hybrid DFT (HSE06) predicts that SnGe5Se3Te3 in Cm has a calculated max. energy gap near EF of 0.691 eV and a calculated occupied-unoccupied gap of 0.691 eV.
MACE-MPA-0 (machine-learned potential) predicts that a neutral oxygen self-interstitial in hexagonal LaH3O3 (28-atom cell, μi = μi(pure element)) has an E_form of 0.23 eV.
r2SCAN+D3(BJ) predicts that a neutral vacant potassium site in NbKRb2O4 in I-42m (supercell of 40 atoms) has a total spin magnetic moment of the cell of 1 Bohr magnetons and a max. atomic spin moment ms of 0.114 Bohr magnetons.
r2SCAN+SOC predicts that Pt6Ba2GeAs(10-10) in R-3m (7.7 Å slab) has a work function Φ of 3.95 eV.
DFT (PBEsol) gives a slab model of the (100) surface of Tl2HSBr (around 12 Å in thickness, indices relative to the ordered structure's axes, outermost Tl exchanged for Cs) a calculated lowest direct bandgap of 2.107 eV.
DFT (PBEsol) predicts that the (010) surface of IrAsTe in Pca21 (6.2 Å film) has an electron affinity (EA) of 4.43 eV.
SevenNet-l3i5 (machine-learned potential) gives HgPb2O2Cl2(010) in C2/m (7.8 Å slab) a specific surface energy of 0.22 J m-2.
optB88-vdW predicts that Ga2CuAu2 in Fmm2 has a mean density of states in a window of roughly ±0.4 eV centred on EF of 0.301 states/eV per atom.
DFT (r2SCAN) gives a nitrogen-for-carbon substitution in In2Ni6C in P4/mmm (substituted fraction x = 1/4) a lattice parameter a of 3.806 Å, a c-axis lattice parameter of 7.411 Å, an average distance from the dopant site to its 6 nearest neighbors of 1.904 Å and a volume change per atom of 0.088 %.
vdW-DF2 gives a sheet of Ga2SeS in Imm2 (1 layer) an electron affinity (EA) of 3.87 eV.
hybrid DFT (HSE06) gives a neutral N vacancy in GaAl4NAs4 in Cm (50-atom cell) (remark: doubtful) a calculated max. energy gap near EF of 0.455 eV.
DFT (PBEsol) predicts that a palladium-for-nickel substitution (site 1 of 2) in Al6Cu3Ni2Pt in P4mm (substituted fraction x = 1/8) has a substitution energy of -0.35 eV.
HSE12s predicts that a neutral Sb vacancy (4-fold site) in Sr2Ir4SnSb3 in P-4m2 (30-atom cell) has a mean density of states in a window of roughly ±0.4 eV centred on EF of 0.468 states/eV per atom.
SCAN predicts that tungsten hemiboride in I4/mcm has a mean density of states in a window of roughly ±0.4 eV centred on EF of 0.500 states/eV per atom.
DFT (PBEsol) gives Bi2ZrHf3P2(11-20) in P3m1 (3.8 Å slab) (remark: doubtful) a mean density of states in a window of roughly ±0.2 eV centred on EF of 0.589 states/eV per atom.
PET-OMat-S (machine-learned potential) gives V2FeS4 in C2/m a ΔE_mix vs. C2/m V3S4 and C2/m Fe3S4 of -21.57 meV atom⁻¹.
DFT (r2SCAN) gives Nb4Ti(100) in C2/m (13.4 Å slab) a mean density of states in a window of roughly ±0.2 eV centred on EF of 1.271 states/eV per atom.
WC gives a nickel-for-cobalt substitution in CoLa in R-3m (substituted fraction x = 1/14) a mean density of states in a window of roughly ±0.4 eV centred on EF of 1.500 states/eV per atom.
DFT (PBEsol) predicts that a neutral vacant germanium site (site 5 of 5) in Ge5S2Se2Te in Cm (30-atom cell, μi = μi(pure element)) has an E_form of 0.43 eV.
hybrid DFT (HSE06) predicts that Hf5N4(101) in I4/m (11.5 Å slab) has a mean density of states in a window of roughly ±0.2 eV centred on EF of 0.347 states/eV per atom.
DFT (r2SCAN) predicts that Hg2CdS3 in I-4m2 has a lattice parameter a of 4.186 Å and a c-axis lattice parameter of 17.68 Å.
PET-OMAD-S (machine-learned potential) predicts that Ag2CaGe2(100) in I4/mmm (4.3 Å slab) has a specific surface energy of 0.94 J m-2.
hybrid DFT (HSE06) predicts that Hg4MgTe5(010) in R3m (4.6 Å slab) has an ionization potential of 5.61 eV.
r2SCAN+SOC predicts that the (101) surface of RhPt4Al5 in P4/m (11.3 Å film) (remark: doubtful: it includes the strain energy of another functional's geometry) has a specific surface energy of 1.63 J m-2.